r2SCAN+SOC run on HfZrNbN3 (#156) finished: atomic volume = 11.4 Å³ per atom
PBE run on Zn3O2S (#44) finished: electron effective mass m* = 0.13 m₀
CHGNet 0.3.0 (machine-learned potential) run on manganese niobate (#136), ε_[110] = +1.6%, uniaxial finished: ΔE vs. the undeformed cell = 1.890 meV per atom, uniaxial stress (tension positive) = 3.173 GPa
r2SCAN run on MgH2 (Pa-3) finished: εs = 22.1